{"compound": "Ca1 Os1 Pt1 Si2", "space_group": "I-4m2, tetragonal", "method": "HSE06 hybrid DFT", "average DOS within approximately ±0.2 eV of the Fermi level [states/eV per atom]": 0.234, "arithmetic mean of the Voigt and Reuss shear moduli [GPa]": 98.16, "isotropic Young's modulus in the Voigt–Reuss–Hill (VRH) scheme [GPa]": 241.6, "C11 [GPa]": 300.9, "C12 [GPa]": 111.3, "C13 [GPa]": 77.19}
{"compound": "Al5 Cd1", "space_group": "P-1, triclinic", "method": "AM05", "remark": "doubtful: the cells may differ in a second way, such as a distortion that only some of them made, so their differences needn't come from the stated change", "average DOS within approximately ±0.2 eV of the Fermi level [states/eV per atom]": 0.343}